| formula | symmetry | method | result |
|---|---|---|---|
| BaTiS3 | Cmc21, orthorhombic | r2SCAN meta-GGA | Vzz at the Ba nucleus 5.13 ×10²¹ V/m²; Ba quadrupolar asymmetry parameter ηQ 0.18; magnitude of the Ba quadrupole coupling constant 29.2 MHz; Ba NQR frequency ν_NQR (highest line) 14.7 MHz; Vzz at the Ti nucleus -2.55 ×10²¹ V/m²; Ti quadrupolar asymmetry parameter ηQ 0.79 |
| LiTiO(AsO4) | Pnma, orthorhombic | r2SCAN meta-GGA | energy spacing of the two uppermost valence bands 0.00 eV |
| Na5Pr4Si4O16F | I-4 | r2SCAN meta-GGA | DOS effective mass md* of the conduction band 0.53 m₀; conduction band effective density of states Nc at 300 K 9.6e+18 cm⁻³; energy separation between the two lowest conduction bands 1.05 eV; hole effective mass mh* 14 m₀; hole density-of-states effective mass 14 m₀; hole effective density of states (Nv) at 300 K 1.4e+21 cm⁻³ |
| WNCl3 | P-1 | r2SCAN+rVV10 shifted to the HSE06 gap | photon energy hν at the 1 per micron onset of direct absorption 2.94 eV; calculated absorption onset relative to the band gap 0.11 eV; photon energy hν at the 10 per micron onset of direct absorption 3.09 eV; direct contribution to the absorption coefficient at 589 nm 0.00 per μm; photovoltaic efficiency limit of a 0.5 μm film from direct optical transitions 5.3 % |
| Eu2NiH6 | I4/mmm, tetragonal | HSE06 hybrid DFT | calculated bandgap 0.0 eV |
| CaZrPd6 | P4/mmm, tetragonal | r2SCAN meta-GGA | Im ε_inter at ħω = 0.5 eV 21; Im ε_inter at ħω = 0.75 eV 8.0; Im ε_inter at ħω = 1 eV 10; Im ε_inter at ħω = 1.25 eV 11; Im ε_inter at ħω = 1.5 eV 9.4; Im ε_inter at ħω = 2 eV 31 |
| CsNiSbCl6 | P312, trigonal | r2SCAN+U+rVV10 | m(Ni) 1.69 Bohr magnetons; m(Cl) 0.04 Bohr magnetons |
| K2PuBr6 | C2/m | r2SCAN+U | avg. Bader vol. (K) 24.2 Å3; avg. Bader vol. (Pu) 19.0 Å3; avg. Bader vol. (Br) 42.3 Å3 |